formula	symmetry	theory	average volume per atom [Å3/atom]
ordered Al$_2$Sn$_{0.5}$Si$_{0.5}$Te	I$\bar{4}$, #82	HSE06 hybrid DFT	28.2